Calculated properties

- bixbyite diindium trioxide (space group Ia-3, no. 206), silver on the indium site, charge -1, spin 1/2, on the In site with 6 O at a mean 2.19 Å, about C2 symmetry, nucleus: In with 6 O at 2.13 to 2.25 Å, 3.43 Å from the atom with the most spin, mean of 2 alike: r2SCAN on HSE06 geometries (remark: the isotropic part lacks core polarization) Fermi contact hyperfine parameter a of ¹¹⁵In -22.6 MHz, axial hyperfine parameter b for indium-115 (with A∥ = a + 2b) 0.32 MHz